- AlGaIn2As4 [P-42m, #111], cell parameters taken from In2GaAlSb4: DFT (PBE) average distance from each atom to its closest neighbor 2.743 Å, avg. NN distance at the As site (4 neighbors) 2.786 Å
- Ga2S2Te [I4/mmm, #139]: DFT (PBEsol) average distance from each atom to its closest neighbor 2.654 Å, a-axis lattice constant 4.574 Å, c 9.162 Å, avg. NN distance at the Ga site (5 neighbors) 2.511 Å
- gamma-TeO2, +2% biaxial strain in (100), no Poisson relaxation: DFT (PBE) average distance from each atom to its closest neighbor 1.898 Å, minimum first-shell coordination distance d_min of O 1.880 Å, longest O–neighbour distance in the first coordination sphere 2.110 Å
- Cu5Ni2 [C2/m, #12], +3.6% biaxial strain in (001), no Poisson relaxation: DFT (PBEsol) average distance from each atom to its closest neighbor 2.514 Å, minimum first-shell coordination distance d_min of Cu 2.512 Å, longest Cu–neighbour distance in the first coordination sphere 2.592 Å
- Ni2Co5Fe7 [Cmmm, #65], +4.5% shear, axes [100] and [001]: DFT (PBE) average distance from each atom to its closest neighbor 2.414 Å, minimum first-shell coordination distance d_min of Ni 2.415 Å, longest Ni–neighbour distance in the first coordination sphere 2.520 Å
- SnZnAu2Te4 [I-42m, #121], +2.25% shear, axes [110] and [001]: DFT (PBEsol) average distance from each atom to its closest neighbor 2.684 Å, minimum first-shell coordination distance d_min of Te 2.646 Å, longest Te–neighbour distance in the first coordination sphere 2.851 Å
- AlGaSrTe4 [I222, #23], cell parameters taken from BaGaAlTe4: DFT (PBE) average distance from each atom to its closest neighbor 2.806 Å, avg. NN distance at the Sr site (8 neighbors) 3.639 Å
- TaMo [Cmmm], +1.6% biaxial strain in the (001) plane, other dimensions held: DFT (PBE) average distance from each atom to its closest neighbor 2.776 Å, minimum first-shell coordination distance d_min of Mo 2.776 Å, longest Mo–neighbour distance in the first coordination sphere 2.885 Å
- Pt4SiGe3 [Pm], +1% biaxial strain in the (100) plane, other dimensions held: DFT (PBEsol) average distance from each atom to its closest neighbor 2.469 Å, minimum first-shell coordination distance d_min of Ge 2.487 Å, longest Ge–neighbour distance in the first coordination sphere 3.014 Å
- PdK2F4 [I4/mmm, #139], -3% biaxial strain in (001), no Poisson relaxation: DFT (PBE) average distance from each atom to its closest neighbor 2.247 Å, minimum first-shell coordination distance d_min of K 2.538 Å, longest K–neighbour distance in the first coordination sphere 3.022 Å
- Ge2Si [Pmn2_1, #31], -4.5% strain along [001], no Poisson relaxation: DFT (LDA) average distance from each atom to its closest neighbor 2.355 Å, minimum first-shell coordination distance d_min of Ge 2.345 Å, longest Ge–neighbour distance in the first coordination sphere 2.398 Å
- β-Si3N4 [P63/m], +4.5% shear strain between [0001] and [11-20]: DFT (PBE) average distance from each atom to its closest neighbor 1.744 Å, minimum first-shell coordination distance d_min of Si 1.742 Å, longest Si–neighbour distance in the first coordination sphere 1.754 Å
- D0a Ni3Mo, +2.25% shear, axes [010] and [001]: DFT (PBEsol) average distance from each atom to its closest neighbor 2.473 Å, minimum first-shell coordination distance d_min of Ni 2.468 Å, longest Ni–neighbour distance in the first coordination sphere 2.574 Å
- NiNbSi [F-43m, #216], -2.25% biaxial strain in (111), no Poisson relaxation: DFT (LDA) average distance from each atom to its closest neighbor 2.365 Å, minimum first-shell coordination distance d_min of Si 2.362 Å, longest Si–neighbour distance in the first coordination sphere 2.414 Å
- TaNb5Mo6Al4 [C2], +2.4% biaxial strain in the (001) plane, other dimensions held: DFT (r2SCAN) average distance from each atom to its closest neighbor 2.629 Å, minimum first-shell coordination distance d_min of Ta 2.554 Å, longest Ta–neighbour distance in the first coordination sphere 3.214 Å
- HfSe2, nanosheet, +1% in-plane biaxial strain: DFT (PBEsol) average distance from each atom to its closest neighbor 2.663 Å, height difference Δz between the highest and lowest atoms 3.107 Å, minimum first-shell coordination distance d_min of Se 2.663 Å, longest Se–neighbour distance in the first coordination sphere 2.663 Å
- tsumoite (BiTe), +2.4% biaxial strain in (0001), no Poisson relaxation: PBE+D3(BJ) average distance from each atom to its closest neighbor 3.133 Å, minimum first-shell coordination distance d_min of Te 3.103 Å, longest Te–neighbour distance in the first coordination sphere 3.292 Å
- HfZr2N3 [P-6m2], +1% biaxial strain in the (0001) plane, other dimensions held: DFT (PBEsol) average distance from each atom to its closest neighbor 2.278 Å, minimum first-shell coordination distance d_min of Hf 2.272 Å, longest Hf–neighbour distance in the first coordination sphere 2.275 Å
- RuVSi [F-43m, #216], cell parameters taken from VNiSi: DFT (PBEsol) average distance from each atom to its closest neighbor 2.347 Å, avg. NN distance at the Ru site (8 neighbors) 2.347 Å
- orthorhombic ZnGeN2 [Pna21], +3% biaxial strain in the (001) plane, other dimensions held: DFT (PBEsol) average distance from each atom to its closest neighbor 1.934 Å, minimum first-shell coordination distance d_min of Ge 1.886 Å, longest Ge–neighbour distance in the first coordination sphere 1.905 Å
- In3AlN4 [R3m], on the lattice of In3GaN4: DFT (PBEsol) average distance from each atom to its closest neighbor 2.062 Å, avg. NN distance at the Al site (4 neighbors) 2.009 Å
- AlNiCo [I4mm, #107], +3% strain along [110], no Poisson relaxation: DFT (PBE) average distance from each atom to its closest neighbor 2.465 Å, minimum first-shell coordination distance d_min of Al 2.463 Å, longest Al–neighbour distance in the first coordination sphere 2.517 Å
- ordered Al0.5Ga0.5P [P-4m2, #115], -3% biaxial strain in (001), no Poisson relaxation: DFT (PBEsol) average distance from each atom to its closest neighbor 2.314 Å, minimum first-shell coordination distance d_min of P 2.308 Å, longest P–neighbour distance in the first coordination sphere 2.321 Å
- TaNb3O8 [Cmmm], +2% biaxial strain in the (001) plane, other dimensions held: DFT (PBEsol) average distance from each atom to its closest neighbor 2.050 Å, minimum first-shell coordination distance d_min of O 2.040 Å, longest O–neighbour distance in the first coordination sphere 2.104 Å